| crystal | theory | directional harmonic mean hole mass ⟨1/mh*⟩⁻¹ [m_e] |
|---|---|---|
| half-Heusler YNiSb | WC | 0.256 |